Crystal  Symmetry  Case  Theory  Result
orthorhombic HfNbTi2O8  Pmm2  O-site N (site 8 of 8), substituted fraction x = 1/16  SevenNet-l3i5 (machine-learned potential)  substitution energy 2.97 eV
Hf2Nb2CN3  P4/mmm  -  r2SCAN  DOS near EF (about ±0.4 eV) 0.402 states/eV per atom